Simulation summary

Q: What does PBE+D3 give for a 2D sheet of monoclinic ordered Sb2Se1.5Te1.5 (Pm) (layer count 2)?
A: The theoretical direct gap Eg,dir is 0.414 eV.